Compound, Symmetry, Case, Functional, Remark, Work function [eV]
ScPtAgZn, -, "(110) film, about 9 Å thick, with Au for the outermost Ag", BLYP, -, 3.89
HfTaGe (101) surface, #129, 10.2 Å film, r2SCAN meta-GGA, -, 3.51
BaSi2, C2/m, "(010) surface, 6.3 Å film", DFT (PBEsol), -, 2.69
TaFeTe2, P3m1, "sheet, 1 layer", PBEsol+SOC, doubtful, 4.37
zircon-type EuCrO4 (110) surface, -, 7.7 Å film, DFT (PBEsol), -, 4.71
V2Al3 (001) surface, #213, 10.0 Å film, r²SCAN+rVV10, -, 4.28
TiRuCoAl (110) surface, #216, 10.4 Å film, DFT-LDA, -, 4.75
BaZn2InSn (100) surface, #129, 7.0 Å film, DFT (PBEsol), -, 3.56